Computed values

When gaseous TeOBr⁻ (singlet, anion of: bromooxotellurium) is calculated with B2GP-PLYP-D3(BJ)//ωB97X-D3(BJ) (remark: a ground state's spin is unsure), the S–T gap E_triplet − E_singlet (without ZPVE) is 0.01 eV. We ran r2SCAN on the complex formed by substitutional arsenic on the germanium site and a hydrogen interstitial defect in rutile GeO2 (ground-state configuration in each charge state) (remark: the pair may not be bound; not checked against measurements) and found that its (2+/0) CTL above the VBM is 2.08 eV, its ∂(ε(+2/0) − E_VBM)/∂P is 30 meV/GPa and its d[E_C − ε(+2/0)]/dP is 22 meV/GPa. When the reaction OH(surface) + HCl(g) → Cl(surface) + H2O(g) on Si(100)-(2×1) with one OH and one H on each dimer, all OH on the same side of the dimer row, after replacing 2.5 OH per nm² by Cl (1.18 nm² surface cell) is calculated with HSE06//r²SCAN+rVV10 (remark: r2SCAN+rVV10 missed its lab check on metals), the coverage-averaged reaction energy, 0 → this coverage is -0.19 eV and the average reaction energy from 1.7 per nm² to this coverage is -0.16 eV. When the gas-phase dissociation Sn(vinyl)2⁺ → Sn(vinyl) + C2H3⁺ is calculated with ωB97M-V//ωB97X-D3(BJ) (remark: not checked against measurements), the dissociation energy (T = 0 K) is 3.52 eV. We ran r²SCAN on PBEsol geometries on oxygen atoms inserted at random interstitial positions in W (Im-3m) (concentration of 3.0 per 100 host sites) and found that its Fermi-level DOS per atom is 0.42 states/(eV atom). We ran r²SCAN with semicore states on a Zn atom (bonded to 4 O at 1.89 to 2.01 Å) in non-crystalline In–Ga–Zn oxide with [In]:[Ga]:[Zn] = 1:1:2 (quenched structure 6, no defects) (remark: such values missed their lab check; a learned potential made the glass) and found that its ⁶⁷Zn C_Q is -21.4 MHz. We ran r²SCAN+rVV10 on tetragonal (P42/nmc) HfO2 with Ba on 9.38% of the cation sites and compensating vacancies on 4.69% of the O sites (stress-free, one quasi-random Hf29Ba3O61 cell) (remark: the tetragonal cell is distorted, and is tetragonal only on average) and found that its mean Ba charge state from Bader partitioning, positive for electron loss is 1.54 e, its mean Hf charge state from Bader partitioning, positive for electron loss is 2.72 e and its mean O charge state from Bader partitioning, positive for electron loss is -1.37 e. When the aqueous cleavage of the Si-O bond of Si(CH3)3-OSi(OH)3 (a cluster model of a silylated oxide or low-k film) by water (helped by ethylenediamine) (associative attack at 1 molar etchant, with 3 more water molecules included explicitly) is calculated with ωB97M-V/SMD//B3LYP-D4 (remark: this method missed its lab check), the Δ‡G at 25 °C (greatest increase from the reactants or any preceding local minimum) is 89.0 kJ mol⁻¹, the log10 of the per-bond transition state theory rate in s⁻¹ at 25 °C in 1 M etchant is -2.8 and the log_10 of the second-order transition-state theory rate constant per bond in M⁻¹ s⁻¹ (25 °C, dilute limit) is -2.8.